First-principles data

| formula | symmetry | case | theory | remark | result |
|---|---|---|---|---|---|
| the gas-phase dissociation MoO2ClBr⁺ → MoO2Br + Cl⁺ | - | - | ωB97M-V//ωB97X-D3(BJ) | not checked against measurements | dissociation energy at 0 K 5.97 eV |
| the gas-phase ion-pair formation e⁻ + WCp2 → WCp⁺ + Cp⁻ + e⁻ | - | - | PBE0-D3(BJ)//ωB97X-D3(BJ) | not checked against measurements; a ground state's spin is unsure | thermochemical threshold energy at 0 K 10.33 eV |
| silica | P3121 | α-quartz structure, in uniaxial strain normal to (11-20), lateral lattice held | DFT (r2SCAN) | on a coarse k-mesh that may miss the band edges | band gap (at r2SCAN's highest stress) 3.30 eV |
| adsorbed Ru(PF3) on Al-terminated RuAl(100) | - | - | r²SCAN+rVV10//rev-vdW-DF2 | the same calculation in rev-vdW-DF2 missed its lab check | formation energy (against Ru(s), HF(g), PH3(g) and H2(g)) -1.70 eV |
| sinoite (disilicon dinitride oxide) | - | O_N-H_i associate, charge -1, spin 1/2, about C1 symmetry, nucleus: N with 3 Si at 1.69 to 1.82 Å, 1.82 Å from the atom with the most spin | hybrid DFT (HSE06) | this charge is never the stable one | principal ¹⁴N hyperfine value (smallest in size) 48.8 MHz; principal ¹⁴N hyperfine value (middle in size) 49.2 MHz; principal ¹⁴N hyperfine value (largest in size) 61.9 MHz; core-polarization part of the isotropic ¹⁴N hyperfine coupling -3.33 MHz |
| a-Si:H supercell of composition H12Si108 (hydrogen atomic fraction 10%) | - | reaction Si-H + H2O → Si-OH + H2 of one molecule with one Si-H bond, at one 1.5 Å bond picked for a low transition state, with the attacked Si bonded to H at 1.50, Si at 2.30, Si at 2.32 and Si at 2.32 Å, and the leaving H to 1 Si, in the product | r²SCAN+rVV10 | a learned potential made the glass | distance from the attacked Si to the molecule's O 1.66 Å |
| additional N atom in a-MoN | - | in one cell, at the most stable site, with nearby atoms Mo 2.02, Mo 2.04, Mo 2.09, Mo 2.13 Å away, without zero-point energy | DFT (r2SCAN) | not checked against measurements; a learned potential made the glass | solution energy at the most stable site (per atom, from N2 gas) -0.50 eV |
| diamond cubic silicon | Fd-3m | Se_Si-O_i associate, net spin 1 μB at charge +1 and 0 μB at charge 0 | DFT (r2SCAN) | such barriers missed their lab check, and real ones can be far lower | Marcus capture barrier (electron capture at charge +1) 0.26 eV |
| the reaction HCl* → Cl* + H* on N/Ti-terminated TiN(100) | - | - | RPBE//rev-vdW-DF2 | no saddle, as the path falls straight to the products; a reactant or product has no intact minimum | energy of the proposed path's top relative to the gas-phase reactant 0.10 eV |
| O vacancy in the near-interface region of crystalline monoclinic HfO2(001) on amorphous SiO2 | - | 4.8 Å into the amorphous SiO2 from interface 1, at a site bonded to 2 Si | hybrid DFT (HSE06) | one site in one model | net spin moment (charge state +1) 1 μB; shortest distance across the vacancy, Si-Si (charge state +1) 3.08 Å; largest Hirshfeld spin of one atom, on Si (charge state +1) 0.35 μB |
| Mo/o-Hf0.5Zr0.5O2/Mo stack in short circuit ((001)-oriented Pca2_1 film, (110)-oriented metal) | - | 8 cation planes thick, ordered alloy, bcc Mo strained to fit the film, abrupt single-domain model, polarization counted from cubic fluorite, with La in place of all the outermost cations and 1/2 O removed for each outermost cation at its top interface | RPBE on r²SCAN+rVV10 geometries | not checked against measurements | difference between the polarities in the two interfaces' mean electron barrier (polarized up minus down) -0.29 eV; energy difference between the polarities (polarized up minus down) -0.30 J/m² |
| polar Pca2₁ Hf0.5Zr0.5O2 with cation-site fractions of 6.25% Y and 6.25% Ta | - | (001) film at +2% biaxial strain, one quasi-random Hf14Zr14Y2Ta2O64 cell, single domain, axis 1 the long one and 3 along the polarization as counted from fluorite | r²SCAN+rVV10 | not checked against measurements | elastic constant C11 234 GPa; elastic constant C22 362 GPa; elastic constant C33 347 GPa; elastic constant C23 106 GPa; elastic constant C13 63 GPa; elastic constant C12 68 GPa |
| one Zr atom on free-standing graphene with a single C vacancy | - | - | HSE06+rVV10 on r²SCAN+rVV10 geometries | the same calculation in r2SCAN+rVV10 missed its lab check | binding energy (at its deepest site, against the free atom, positive if bound) 8.79 eV; energy relative to the free atom (at the transition state for passing through) -3.60 eV; energy relative to an adatom on the pristine sheet (at its deepest site) -6.78 eV; energy relative to an adatom on the pristine sheet (at the transition state for passing through) -1.60 eV |
| normal Al-O bond near the interface of a-Al2O3 on a-InGaZn4O7 | - | 0.9 Å into the amorphous Al2O3 from interface 1, total charge 0, reaction: Al-O + H2 → Al-H + H-O | RPBE | one path at one site in one model; not checked against measurements | reverse barrier 0.52 eV |
| amorphous Al2O3 with an amorphous ZrO2 overlayer | - | O atom (bonded to 2 Al at 1.75 to 2.05 Å and 1 Zr at 2.00 Å; 2.5 Å from the defect's centre; 0.5 Å into the amorphous Al2O3 from the interface) at an O vacancy (charge 0; 0.6 Å into the amorphous ZrO2 from the interface) in a stack | r²SCAN ΔSCF on HSE06 geometries | atoms' shifts narrowly missed their lab check; one small model of the interface | core-level O 1s binding-energy shift (relative to the same atom without the defect) -0.01 eV |
| adsorbed CN on the (0001) surface of ruthenium | - | 1.02 nm² cell | rev-vdW-DF2 | at best metastable in rev-vdW-DF2 | mean formation energy per adsorbate (11.8 per nm², against CH4(g), NH3(g) and H2(g)) 2.82 eV |
| 3C-SiC (F-43m) with Bi on 6.25% of the C sites (3.0×10²¹ cm⁻³) | - | periodic array of neutral dopants, at the undoped r2SCAN lattice, no spin-orbit coupling | LAK on r²SCAN geometries | not checked against measurements; the valence band edge is ill-defined | computed mean energy of the lowest impurity band in the gap (above the valence band edge) 0.08 eV; computed bottom of the lowest impurity band in the gap (above the valence band edge) -0.18 eV; computed top of the lowest impurity band in the gap (above the valence band edge) 0.65 eV; filling of the lowest impurity band in the gap 100 %; share on Bi of the lowest impurity band in the gap 34 %; share on Bi's neighbors of the lowest impurity band in the gap 19 % |
| gas-phase reaction SnF4(thf) → SnF4 + THF | - | thf: tetrahydrofuran | a collision-limit estimate on PBE0-D3(BJ) | not checked against measurements | log10 of an upper bound on the high-pressure rate constant in s⁻¹ (200 °C) 7.7; log10 of an upper bound on the high-pressure rate constant in s⁻¹ (300 °C) 9.4; log10 of an upper bound on the high-pressure rate constant in s⁻¹ (400 °C) 10.7 |
| adsorbed MoOF2 on Mo(321) | - | - | rev-vdW-DF2 | some starts fell apart, so it may be short-lived | shortest bond from adsorbate Mo to surface Mo 2.47 Å; shortest bond from adsorbate F to surface Mo 2.13 Å; shortest bond from adsorbate O to surface Mo 2.01 Å; longest Mo-F bond length within the adsorbate 2.11 Å; Mo-O bond length within the adsorbate 1.98 Å |
| amorphous Si3N4 with 4.3 NH2 and 4.3 NH per 100 Å² of surface | - | reaction [C11H19O2]* + RuO4 → [C11H19O2]O2RuO2* at a full inhibitor layer of 2,2,6,6-tetramethyl-3,5-heptanedione (enol) (bound by Hthd + NH2* → C11H19O2* + NH3; 1.7 per nm²), 1.16 nm² cell | HSE06-D3(BJ)//r²SCAN+rVV10 | not checked against measurements; its edge-sharing tetrahedra may be unusually reactive; its electronic state is in doubt; one patch of a glass that a learned potential made; the slab has a lower form | activation barrier (from the adsorbed state) 0.91 eV |
| MoO2Cl2* → MoO2Cl* + Cl* on Si-terminated tetragonal MoSi2(112) with 8.1 Cl/nm² preadsorbed | - | 1.24 nm² cell | harmonic transition-state theory on r²SCAN+rVV10//rev-vdW-DF2 | the same calculation in rev-vdW-DF2 missed its lab check on clean surfaces' barriers; the surface itself rearranges; the layer rearranges into a higher form than its reference, and a lower one may exist; it may split as it lands; the layer has a lower arrangement that the search missed; may include a further rebuilding of the surface; no saddle was found on the path; may be too fast, as any rise to the separated fragments isn't counted | log10 of the forward rate constant in s⁻¹ (200 °C) 7.2; log10 of the forward rate constant in s⁻¹ (300 °C) 8.4; log10 of the forward rate constant in s⁻¹ (400 °C) 9.3 |
| additional copper atom in an amorphous SiBCN matrix containing 8% hydrogen | - | charge +2, Fermi level at mid-gap, mean over cells' lowest sites | DD-PBE0 on r²SCAN geometries | not checked against measurements; the glass is a bond-switching model; the guest binds to a flaw of the glass in some cells; an electronic state is unsure; the glass settled further in some cells | solution energy (against a free Cu atom) -1.87 eV |
| ligand redistribution Ti(CH3)Cl3(g) + BH3(g) → TiH(CH3)Cl2(g) + BH2Cl(g) | - | - | CCSD(T)//ωB97X-D3(BJ) | not checked against measurements | reaction enthalpy at 298 K 97.8 kJ/mol |
| wurtzite Al0.75Sc0.25N with Ca on 6.25% of the cation sites and compensating vacancies on 2.08% of the N sites | - | stress-free, one quasi-random Al33Sc12Ca3N47 cell, single domain | DFT (LDA) | not checked against measurements | piezoelectric constant e33 2.69 C/m²; piezoelectric constant e31 -0.72 C/m²; piezoelectric constant e15 -0.37 C/m²; piezoelectric constant e31,f of a clamped film -2.35 C/m² |